DFT results

TaCo2 [Cmmm, no. 65] | HSE12 | DOS near E_F (about ±0.2 eV): 0.230 states/eV per atom
Pt3Ni2In [P4/mmm, no. 123] | MS0 | DOS near E_F (about ±0.2 eV): 0.595 states/eV per atom | spin polarisation near the Fermi level: -54.54 % | maximum atom-resolved spin moment: 1.077 μ_B
VPd2 [Cmcm, no. 63], same cell size and shape as VCu2 | DFT-HSE06 | DOS near E_F (about ±0.2 eV): 0.647 states/eV per atom
GeSiC [P3m1, no. 156], under an applied pressure of 1.5 GPa | r2SCAN+rVV10 | DOS near E_F (about ±0.2 eV): 0.174 states/eV per atom
CsF2 [I4/mmm, no. 139], shear strain of +5.4% between the [110] and [001] directions | HISS | DOS near E_F (about ±0.2 eV): 0.355 states/eV per atom | ⟨v_F⟩: 6.448 10⁵ m/s | total energy per atom referenced to zero strain: 1.761 meV per atom | shearing stress (τ): 0.494 GPa
Zr2PtPd [Amm2] | DFT-HSE06 | DOS near E_F (about ±0.2 eV): 0.363 states/eV per atom | ⟨v_F⟩: 4.668 10⁵ m/s
ordered Zr0.5Ti0.5B2 [P6/mmm, no. 191] | mBEEF | DOS near E_F (about ±0.2 eV): 0.118 states/eV per atom
MgLuPt2Al2 [P-3m1, no. 164] | DFT-PBEsol | DOS near E_F (about ±0.2 eV): 0.439 states/eV per atom | G_Hill: 49.25 GPa | VRH-averaged elastic modulus E: 129.6 GPa | stiffness matrix element C11: 233.2 GPa | stiffness matrix element C12: 116.3 GPa | stiffness matrix element C13: 73.29 GPa
La2Si [Cmcm] | DFT-HSE06 | DOS near E_F (about ±0.2 eV): 0.641 states/eV per atom
HgRhF6 [R-3] | r2SCAN+SOC | DOS near E_F (about ±0.2 eV): 0.588 states/eV per atom | maximum atom-resolved spin moment: 0.632 μ_B | largest absolute orbital contribution to an atom's magnetic moment: 0.335 μ_B
ordered YGa1.5Al1.5 [Pmmm, no. 47] | r2SCAN+SOC | DOS near E_F (about ±0.2 eV): 0.364 states/eV per atom
ordered Ta0.5Nb1.5CN [P-6m2, no. 187] | DFT-HSE06 | DOS near E_F (about ±0.2 eV): 0.342 states/eV per atom